Computed values

According to r²SCAN+rVV10, the reaction Ru(tmm)(CO)3 → Ru(tmm)(CO)2* + CO (Ru(tmm)(CO)3 = tricarbonyl(trimethylenemethane)ruthenium) at a full inhibitor layer of trimethoxy(propyl)silane (bound by Si(nPr)(OMe)3 + H* → SiC5H13O2* + CH4O; 2.8 per nm²), less one molecule per cell, on amorphous SiO2 with 4.1 OH per nm² (1.45 nm² cell) (remark: an unconfirmed saddle; one patch of a glass that a learned potential made; the slab has a lower form) has a Bader charge of the reacting O atom at the transition state of -1.49 e, a Bader charge of the reacting Ru atom at the transition state of 0.89 e and a Bader charge of the reacting C atom at the transition state of 1.15 e.
According to r²SCAN+rVV10, the reaction O-H* + Ru(EtCp)(NC4H4) → O-Ru(NC4H4)* + EtCpH (Ru(EtCp)(NC4H4) = (ethylcyclopentadienyl)(pyrrolyl)ruthenium) on amorphous HfO2 with 6.7 OH per 100 Å² of surface (1.19 nm² supercell) (remark: one patch of a glass that a learned potential made) has a Bader charge of the reacting O atom at the transition state of -1.25 e, a Bader charge of the reacting H atom at the transition state of 0.38 e and a Bader charge of the reacting Ru atom at the transition state of 0.84 e.